Calculated properties

α-quartz SiO2 (P3221) by LAK (remark: doubtful: it includes the strain energy of another functional's geometry) -> energy difference ΔE with respect to the P1 phase -71.26 meV atom⁻¹